{"formula": "Chevrel-phase Mo₃Se₄", "case": "point defect Cd_Mo, substituted fraction x = 1/12", "xc": "SCAN", "remark": "doubtful: it includes the strain energy of another functional's geometry", "ΔE_sub [eV]": 1.74}
{"formula": "TiRuIrSn", "sg": "I4̄m2", "case": "point defect Al_Sn, substituted fraction x = 1/8", "xc": "PBEsol", "ΔE_sub [eV]": -1.20}
{"formula": "Ba₃SrAs", "sg": "R3̄m", "case": "point defect La_Ba, substituted fraction x = 1/21", "xc": "vdW-DF-cx", "remark": "doubtful: it includes the strain energy of another functional's geometry", "ΔE_sub [eV]": 0.03}
{"formula": "Mg2In9Sn", "sg": "P4/mmm", "case": "Cu substituting for Mg, 1 in 4", "xc": "PET-OMAD-S (machine-learned potential)", "ΔE_sub [eV]": 0.70}